With DFT (r2SCAN), we obtain for Sb substituting for As in IrAs3 (Im-3) (1 in 24) an energy of substitution of 0.48 eV.